With DFT (r2SCAN), we obtain for a Zn atom (neighbours O at 1.87, 1.96, 2.05 and 2.07 Å; nearest metal Ga at 2.89 Å; 2.5 Å from the defect) at interstitial H (charge +1; as a hydroxyl; nearest metals Zn at 2.5 Å, Zn at 2.5 Å, Zn at 2.5 Å, Zn at 2.8 Å and Zn at 2.8 Å) in a-GaZnO (Ga:Zn = 1:2) (remark: such values missed their lab check; a learned potential made the glass) a C_Q (e²qQ/h) of ⁶⁷Zn of -28.8 MHz and a η (EFG) of 0.04.
With RPBE//rev-vdW-DF2, we obtain for Al(CH3)3 adsorbed on Al-terminated Al3Ti(110) precovered with 6.4 I per nm² (in-plane cell area 1.4 nm²) (remark: the same calculation in rev-vdW-DF2 missed its lab check on clean surfaces; an adsorbed state may be short-lived; the layer has a lower arrangement that the search missed; it binds differently on the clean surface) a shift in adsorption energy vs. the clean surface (positive if weaker) of 0.18 eV.
Calculations on Cu replacing Ge (Cu_Ge) in argutite (GeO2) (charge 0, spin 3/2, about Cs symmetry, nucleus: O with 2 Ge at 1.84 to 1.86 Å and 1 Cu at 1.90 Å, 1.9 Å from the atom with the most spin) with r²SCAN on HSE06 geometries (remark: in a test radical the isotropic part was over 25% off the all-electron value) yield an isotropic hyperfine parameter a for ¹⁷O of -23.3 MHz and a uniaxial hyperfine constant b of the oxygen-17 nucleus (A∥ = a + 2b) of -7.85 MHz.
With r²SCAN on HSE06 geometries, we obtain for Rh replacing Zr (Rh_Zr) in monoclinic ZrO2 (space group P2_1/c) (charge +1, spin 1, about C1 symmetry, nucleus: Rh with 6 O at 1.82 to 2.14 Å, part of the defect and with the most spin) an atomic spin population (Voronoi partitioning) of 1.079 electrons.
Calculations on Li replacing C (Li_C) in Si2CN4 (space group Aea2) with r²SCAN with HSE06 band edges (remark: the host's gap may be too narrow) yield a charge-state transition level (+/2+) referenced to the VBM of 2.09 eV, a charge-state transition level (+/2+) under the CBM of 3.68 eV, a charge-state transition level (0/+) referenced to the VBM of 2.86 eV and a charge-state transition level (0/+) under the CBM of 2.91 eV.
With DFT (r2SCAN), we obtain for an O atom (bonded to 3 Ga; 2.44 Å from the defect) at an O vacancy with one H 2.6 Å away (charge -1; as H on metal; the missing O was bonded to 4 Ga; the metals nearest to the vacant site are Ga at 1.5 Å, Ga at 1.8 Å, Ga at 2.3 Å, Ga at 2.3 Å and Ga at 3.3 Å) in a-Ga2O3 (remark: not checked against measurements; a learned potential made the glass; metals trap two of the electrons; without the cell's charged background, about 0.2 eV higher per unit of positive charge; with the core hole its sign may differ) an initial-state ΔBE(O 1s) vs. the O mean in the defect-free film of 0.12 eV and a ΔEB(O 1s, initial state) with respect to the same site in the defect-free cell of 0.33 eV.
With RPBE on r²SCAN+rVV10 geometries, we obtain for one Cd atom on free-standing graphene with a six-atom hole (one ring) whose 6 rim atoms each carry one F (remark: the same calculation in r2SCAN+rVV10 missed its lab check) a transition-state energy for penetration relative to the free atom of 3.67 eV and a saddle-point energy for permeation through the sheet, relative to an adatom on the pristine sheet of 3.55 eV.
With transition-state theory on r²SCAN+rVV10, we obtain for an adsorbed Co monomer on Ag(111) stretched biaxially by 1.5% (remark: not checked against measurements; only a scale, as the barrier is under 3 kT) a rate constant k_hop(25 °C) per path, easiest direction of 2.5e+11 s⁻¹, a rate constant k_hop(100 °C) per path, easiest direction of 3.9e+11 s⁻¹, a rate constant k_hop(250 °C) per path, easiest direction of 6.3e+11 s⁻¹ and a rate constant k_hop(400 °C) per path, easiest direction of 8.3e+11 s⁻¹.